gas-phase ion-pair process e⁻ + Ge(SH)2 → Ge(SH)⁺ + SH⁻ + e⁻ by r2SCAN-D4//ωB97X-D3(BJ) (remark: not checked against measurements) -> thermodynamic threshold (T = 0 K) 8.52 eV
gas-phase dissociative electron attachment e⁻ + ZrCl3(OPh) → ZrCl3 + OPh⁻ by PBE0-D3(BJ)//ωB97X-D3(BJ) (remark: not checked against measurements) -> thermodynamic threshold (T = 0 K) 1.96 eV